Simulation summary

Q: What does r²SCAN give for V2WCr [Immm]?
A: The colour CIELAB (L*) is 80, the colour CIELAB (a*) is 0.00, the colour CIELAB (b*) is -1 and the colour CIELAB (C*) is 1.

Q: What does r²SCAN give for Zr3Fe [C2/m, no. 12]?
A: The colour CIELAB (L*) is 80, the colour CIELAB (a*) is 0.00, the colour CIELAB (b*) is 2 and the colour CIELAB (C*) is 2.